Simulation summary

At the v2-sregTM level, Cd₂GePbAs₄ [Fmm2, orthorhombic] shows a density of electronic states g(E) within roughly 0.4 eV on either side of the Fermi level of 0.229 states/eV per atom.
At the rVV10 level, a free-standing 2D crystal of Hf₂VS₃Se₃ [Cm, monoclinic] (2-layer-thick film) shows a cleavage energy E_cl of 0.44 J/m².
According to PBEsol, W₇Mo₅ [C2/m, monoclinic] has a compression modulus of 306 GPa.
At the TPSS level, Pb₂SnS₃(100) [Immm, orthorhombic] (thickness t = 4.1 Å) shows a calculated minimum direct band gap of 1.866 eV.
According to HSE06, FeCo₄Pt(10-10) [P6/mmm, hexagonal] (thickness t = 13.8 Å) (remark: doubtful: the cells may be in different spin or electronic states, so their differences needn't come from the stated change) has a density of electronic states g(E) within roughly 0.2 eV on either side of the Fermi level of 0.314 states/eV per atom, an electron spin polarization in an energy window around E_F of -29.41 % and a maximum atom-resolved spin moment of 3.320 μB.
According to PBEsol, a substitutional Fe impurity at the In site (Fe_In) in wolframite-type InVO₄ [P2/c, monoclinic] (substituted fraction x = 1/4) has a ΔE_sub of 1.28 eV.
According to HSEsol, a free-standing 2D crystal of Sb₃AsS₆ [P2₁/m, monoclinic] (layer number N = 1) has an ionization potential (IP) of 5.93 eV.
According to LAK, InB₄PSb₄ [I-4, tetragonal] has a calculated max. energy gap near E_F of 1.062 eV and a calculated occupied-unoccupied gap of 1.062 eV.